Calculated properties

rSCAN gives Si substituting for B in CsB3H3 (space group Fm-3m) (1 in 24) (remark: doubtful: it includes the strain energy of another functional's geometry) a substitution energy of 3.80 eV.

MS0 predicts that Hf substituting for In (6-fold site) in In3Se4 (space group R-3m) (1 in 12) (remark: doubtful: it includes the strain energy of another functional's geometry) has a substitution energy of -0.99 eV.